{"compound": "beta-SnSe", "space_group": "Cmcm", "method": "r²SCAN+rVV10", "remark": "doubtful: the k-points may have missed a band edge, or a crossing of bands", "calculated VBM–CBM gap [eV]": 0.42, "experimental value": "SnSe (Pnma): band gap 0.9 eV (indirect)"}
{"compound": "Cd₄ZnSTe₄", "space_group": "R3m", "method": "r²SCAN+SOC", "calculated VBM–CBM gap [eV]": 0.51}
{"compound": "FeMnPtAu₅", "space_group": "Pmm2", "method": "PBEsol+DMFT", "calculated VBM–CBM gap [eV]": 0.00}
{"compound": "Ca2P2O7", "space_group": "C2/m", "method": "HSE", "calculated VBM–CBM gap [eV]": 7.18, "experimental value": "Ca2P2O7 (phase not stated): optical gap 8.3 eV"}
{"compound": "Te₂O₃F₂", "space_group": "P-1", "system": "+3.6% [100] uniaxial strain", "method": "HSE06+D3(BJ)", "calculated VBM–CBM gap [eV]": 4.70}
{"compound": "C6H18Cr2N12", "space_group": "R-3", "system": "+0.8% uniaxial strain along [1-100]", "method": "r²SCAN0", "calculated VBM–CBM gap [eV]": 6.08}
{"compound": "LaBiH₂I₄", "space_group": "C2/m", "method": "HSE06+D3(BJ)", "calculated VBM–CBM gap [eV]": 2.38}
{"compound": "InGa₃P₂As₂", "space_group": "P3m1", "method": "B1WC", "calculated VBM–CBM gap [eV]": 1.40}
{"compound": "CsTlHg2Sb2", "space_group": "P-3m1", "method": "r²SCAN", "calculated VBM–CBM gap [eV]": 0.00}
{"compound": "Ga₂SeS", "space_group": "P2/m", "system": "+0.5% [010] uniaxial strain", "method": "AK13", "calculated VBM–CBM gap [eV]": 1.91}
{"compound": "InB₂N₃", "space_group": "P6₃/m", "system": "P = 1 GPa", "method": "HSE", "calculated VBM–CBM gap [eV]": 2.97}
{"compound": "TaNb2WSe8", "space_group": "P-6m2", "method": "HSE", "calculated VBM–CBM gap [eV]": 0.00}
{"compound": "Rh₅Pt", "space_group": "Cmmm", "method": "PBEsol+DMFT", "calculated VBM–CBM gap [eV]": 0.00}
{"compound": "Ni2In-type MnFeGe", "space_group": "P63/mmc", "system": "+3% uniaxial strain along [1-100]", "method": "BEEF-vdW", "calculated VBM–CBM gap [eV]": 0.00}
{"compound": "Zr₂SnS₆", "space_group": "P-3m1", "method": "B3LYP", "calculated VBM–CBM gap [eV]": 2.13}
{"compound": "Li₂SnI₄", "space_group": "P-1", "system": "ordered variant in C2/m", "method": "HSE", "calculated VBM–CBM gap [eV]": 2.51}
{"compound": "Al₆AsN₅", "space_group": "P31m", "method": "TASK", "calculated VBM–CBM gap [eV]": 4.42}
{"compound": "Mn2IrN", "space_group": "P-6m2", "method": "r²SCAN", "calculated VBM–CBM gap [eV]": 0.00}
{"compound": "Pd₂MnGa", "space_group": "Fm-3m", "system": "P = 10 GPa", "method": "r²SCAN", "calculated VBM–CBM gap [eV]": 0.00}
{"compound": "Cd₂Hg₃Se₅", "space_group": "I-4m2", "method": "r²SCAN", "calculated VBM–CBM gap [eV]": 0.00}
{"compound": "Bi₂RuAlO₆", "space_group": "R-3", "system": "under biaxial strain of +0.5% in the (0001) plane", "method": "HSEsol", "calculated VBM–CBM gap [eV]": 0.00}
{"compound": "Fe₂WCSn", "space_group": "P4/mmm", "system": "(001) biaxial strain, ε_∥ = +2%, ε_⊥ = 0", "method": "HSE", "calculated VBM–CBM gap [eV]": 0.00}
{"compound": "ZrTeSe₄", "space_group": "C2/m", "system": "under biaxial strain of +1.5% in the (100) plane", "method": "evGW0@r²SCAN", "calculated VBM–CBM gap [eV]": 1.03}
{"compound": "Li₂SiO₃", "space_group": "Cmc2₁", "method": "r²SCAN", "calculated VBM–CBM gap [eV]": 6.02}
{"compound": "Mo₂ZrVSe₈", "space_group": "Pmm2", "method": "HSE12s", "calculated VBM–CBM gap [eV]": 0.00}
{"compound": "CaInSn₄", "space_group": "Immm", "method": "vdW-DF2", "calculated VBM–CBM gap [eV]": 0.00}
{"compound": "MgSc₂O₄", "space_group": "Cmce", "method": "HSE", "calculated VBM–CBM gap [eV]": 5.20}
{"compound": "K2Cd2STeSe", "space_group": "Cm", "system": "+1.5% biaxial strain in the (001) plane", "method": "PBE0", "calculated VBM–CBM gap [eV]": 2.84}
{"compound": "Sr₂CrTaO₆", "space_group": "P4/mbm", "method": "GW (G₀W₀@r²SCAN)", "remark": "not the ground state", "calculated VBM–CBM gap [eV]": 1.42}
{"compound": "CuOBr", "space_group": "Pna2₁", "method": "DFT-LDA", "remark": "doubtful: it relaxed to a cell whose proportions differ from the given one's by over 8%", "calculated VBM–CBM gap [eV]": 0.00}
{"compound": "CdGeIn₂O₅", "space_group": "P3m1", "system": "with the lattice vectors of CdGeGa₂O₅", "method": "revM11", "calculated VBM–CBM gap [eV]": 6.43}
{"compound": "C₆H₁₂N₂O₄", "space_group": "P-1", "system": "P = 2 GPa", "method": "r²SCAN", "calculated VBM–CBM gap [eV]": 3.41}